K2H2FeOF5 [C2/c, No. 15], Cs atom occupying a K lattice site (Cs_K), site fraction 1/8 by r2SCAN -> lattice parameter a 9.797 angstrom, b-axis lattice constant 7.864 angstrom, unit-cell edge length c 7.980 angstrom, average distance from the impurity site to the 7 nearest atoms 2.961 angstrom, change in average atomic volume 2.674 %
La2Rh2Bi [P4/mbm, No. 127], (100) slab, 3.8 Å thin film by PBEsol (remark: doubtful) -> DOS within ~0.2 eV of E_F 0.543 states/eV per atom
Ba2SrSnO [P4/mmm, No. 123] by HSE06 -> formation energy per atom -1.52 eV/atom
RbCu2VS4 [Ama2], P substituting for S (next to 2 Cu and 1 V), 1 in 16 by PBEsol -> net spin magnetization integrated over the cell 0.980 μB